Relaxed structures from a DFT study of C on O's site next to Cl on O's site in ZrO2 (P21/c); on the O site with 4 Zr at a mean 2.21 Å and the O site with 3 Zr at a mean 2.09 Å

They can include metastable forms, forms that only their symmetry keeps from distorting, and reference structures, such as a clean host or a free molecule. Many lattices were held, and may come from another functional. Learned potentials proposed many of the starting structures, and made any amorphous part.

A supercell with the defect (1 C, 1 Cl, 94 O and 48 Zr atoms, charge -2, net moment 1 μB), relaxed in HSE06:
144
Lattice="-4.2917 -10.4497 -5.2508 4.2917 -10.4497 5.2508 -11.1685 5.2249 5.2802" pbc="T T T"
Zr -3.39 -10.255 -3.734
O -4.957 -9.106 -2.749
O -4.511 -11.789 -2.498
O -4.493 -6.579 -2.493
O -2.611 -14.783 -1.83
O -7.792 -9.576 -1.804
O -2.637 -9.576 -1.836
O -2.665 -4.354 -1.809
Zr -6.096 -10.635 -1.527
Zr -6.062 -5.451 -1.514
Zr -3.816 -13.271 -1.103
Zr -3.816 -8.067 -1.094
Zr -9.061 -7.946 -1.028
O -2.09 -17.407 -0.812
O -7.239 -12.188 -0.801
O -2.1 -12.164 -0.801
O -7.22 -6.964 -0.809
O -2.095 -6.993 -0.789
O -0.23 -19.644 -0.127
O -5.377 -14.396 -0.105
O -0.24 -14.415 -0.119
O -10.558 -9.266 -0.06
O -5.373 -9.177 -0.111
O -0.234 -9.198 -0.125
O -5.399 -3.961 -0.111
O -0.535 -4.027 0.01
O -4.919 -11.706 0.134
O -4.91 -6.489 0.138
C -10.157 -6.441 0.094
O -3.039 -13.931 0.785
O -8.196 -8.737 0.825
O -3.053 -8.726 0.819
O -13.364 -3.511 0.822
O -8.177 -3.475 0.803
O -3.141 -3.438 0.865
Zr -1.327 -18.074 1.099
Zr -6.484 -12.81 1.095
Zr -1.333 -12.83 1.108
Zr -6.504 -7.609 1.107
Zr -1.335 -7.606 1.099
Zr -11.641 -2.388 1.117
Zr -6.466 -2.388 1.122
Zr -1.371 -2.388 1.141
Zr -11.576 -7.632 1.169
Zr -4.204 -15.452 1.495
Zr 0.9 -15.457 1.539
Zr -9.388 -10.238 1.536
Zr -4.244 -10.223 1.542
Zr 0.901 -10.227 1.525
Zr -9.425 -5.015 1.495
Zr -4.255 -5.005 1.55
Zr 0.898 -5.018 1.534
Zr -4.261 0.258 1.579
O -2.486 -16.533 1.798
O -7.655 -11.314 1.837
O -2.524 -11.33 1.839
O -12.875 -6.155 1.819
O -7.65 -6.096 1.845
O -2.521 -6.085 1.822
O -7.653 -0.865 1.795
O -2.55 -0.857 1.83
O -5.723 -14.251 2.495
O -0.672 -14.319 2.508
O -5.804 -9.09 2.518
O -0.666 -9.101 2.512
O -10.998 -3.909 2.512
O -5.814 -3.876 2.535
O -5.84 1.375 2.534
O -10.941 -9.125 2.555
O -0.661 -3.874 2.563
O -5.274 -16.97 2.651
O -0.205 -6.575 2.739
O -10.518 -1.399 2.736
O -10.5 -11.808 2.776
O -5.34 -11.754 2.762
O -0.204 -11.788 2.763
O -10.534 -6.588 2.829
O -5.341 -6.566 2.768
O -5.365 -1.34 2.776
O -3.468 -14.779 3.421
O 1.656 -9.571 3.436
O -8.632 -14.844 3.482
O -8.63 -9.562 3.452
O -3.492 -9.574 3.461
O -8.651 -4.365 3.497
O -3.502 -4.358 3.478
O -8.777 0.668 3.47
Zr -6.708 -15.698 3.69
Zr -1.744 -10.643 3.744
Zr -12.078 -5.448 3.739
Zr -6.933 -5.441 3.742
Zr -1.768 -5.438 3.736
Zr -12.076 -0.255 3.746
Zr -6.964 -0.225 3.748
Zr -12.066 -10.681 3.751
Zr -6.912 -10.652 3.75
Cl -8.002 3.145 3.899
Zr -9.812 -13.311 4.177
Zr 0.469 -13.287 4.166
Zr -4.607 -13.22 4.167
Zr -9.832 -8.07 4.191
Zr 0.477 -8.052 4.155
Zr -4.673 -8.044 4.166
Zr -9.828 -2.854 4.168
Zr -4.69 -2.822 4.181
Zr -10.179 2.164 4.2
O 2.191 -12.199 4.444
O -2.921 -6.999 4.413
O -8.114 -12.167 4.462
O -2.914 -12.154 4.458
O -8.112 -6.957 4.473
O -8.077 -1.798 4.461
O -6.215 -14.231 5.115
O -6.243 -9.154 5.139
O -1.093 -9.154 5.148
O -6.232 -3.973 5.164
O -0.602 -6.476 5.329
O -10.94 -11.727 5.4
O -5.776 -11.668 5.379
O -0.627 -11.69 5.391
O -10.948 -6.499 5.419
O -5.77 -6.488 5.389
O -10.914 -1.31 5.399
O -5.778 -1.3 5.403
O -10.978 3.936 5.396
O -9.174 1.697 6.015
O -9.091 -8.724 6.084
O -3.938 -8.667 6.114
O 1.232 -8.702 6.06
O -9.081 -3.496 6.102
O -3.948 -3.422 6.105
Zr -7.358 -7.608 6.362
Zr -2.194 -7.577 6.357
Zr -7.345 -2.411 6.382
Zr -5.096 -10.233 6.798
Zr -5.068 -5.013 6.793
O -3.255 -5.913 6.889
O -8.583 -11.367 7.1
O -8.579 -6.11 7.092
O -8.532 -0.891 7.099
O -6.809 -9.167 7.72
O -6.662 -3.894 7.789
O -6.296 -6.62 7.995
Zr -7.792 -5.461 8.994
